CY2 electride by r2SCAN meta-GGA => net magnetic moment 0.1 μB per atom
Cl3Ge2Li (space group P-3m1) by r²SCAN+D4 => density-of-states mass of the electrons 0.32 mₑ, electrons' least distance to the next band, among the states near their edge 0.00 eV, electron mass in the lightest direction 0.05 mₑ, electrons' distance to the next band at their edge 0.00 eV, density-of-states mass of the holes 1.51 mₑ, holes' least distance to the next band, among the states near their edge 0.00 eV
CsHgO4S (space group C2/m) by r²SCAN+rVV10 => formation energy -1.6 eV per atom
Nb3Te4 (space group P6_3/m) by r²SCAN+rVV10 => formation energy -0.6 eV per atom
Pd4PtInSi (space group P4/mmm) by r2SCAN meta-GGA => net magnetic moment 0.0 μB per atom
GeIr2Zn (space group Fm-3m) by r2SCAN meta-GGA => net magnetic moment 0.0 μB per atom
Zr3BeC3 (space group R3m) by DFT (PBE) => net magnetic moment 0.0 μB per atom
Li2PbSn2 (space group I4/mmm) by r²SCAN+rVV10 => density 6.78 g/cm³, energy above competing phases 100 meV/atom, cohesive energy 2.83 eV/atom, states at Fermi level 0.39 per eV per atom
AgLaPb (space group P6_3mc) by r2SCAN meta-GGA => formation energy -0.6 eV per atom
Cu2Ge4Se7Si (space group Imm2) by r²SCAN, averaged at 300 K => mean hole mass 0.44 mₑ
Hg2InLi2 (space group P4/mbm) by r2SCAN meta-GGA => calculated band gap 0.0 eV
Fe3Pt2Al (space group Cmmm) by r²SCAN+rVV10, from the Fermi surface => mean plasma frequency 5.85 eV